Computed values

At the r²SCAN level, the (100) facet of ZrNb₃Mn₈ (P4̄m2) shows a γ_surf of 2.1 J m⁻².
At the r²SCAN level, the (111) facet of Sc₃B₄C (C2/m) shows a γ_surf of 2.4 J m⁻².
According to r²SCAN, the (11-23) surface of SrSnN2 (R-3m) has a γ_surf of 0.9 J m⁻².
At the r²SCAN+rVV10 level, the (111) facet of InGaGeTe (Pmma) shows a γ_surf of 0.6 J m⁻².
At the r²SCAN level, the (221) facet of Mn₂CoGa (P4₂/mnm) shows a γ_surf of 1.6 J m⁻².
At the r²SCAN level, the (010) facet of Li₂Mn₂GaTe₅ (P1) shows a γ_surf of 0.3 J m⁻².
At the r²SCAN level, the (110) surface of Na7NbO6 (P213) shows a γ_surf of 0.5 J m⁻².
According to r²SCAN, the (331) facet of Sc₆Ni₈Ir₈Si₇ (Fm3̄m) (NM calculation) has a γ_surf of 1.9 J m⁻².
According to r²SCAN, the (350) facet of K₂NiAs₂ (Cmcm) (NM calculation) (remark: perhaps lowered by a distortion) has a γ_surf of 0.4 J m⁻².
According to r²SCAN, the (011) facet of Ca₂MnNbO₆ (P1) has a γ_surf of 1.2 J m⁻².
At the r²SCAN level, the (20-1) surface of Zr4V3CrAs4 (Pm) shows a γ_surf of 1.9 J m⁻².
At the r²SCAN+U level, the (201̄) facet of SrFe₂O₄ (P2₁) shows a γ_surf of 1.2 J m⁻².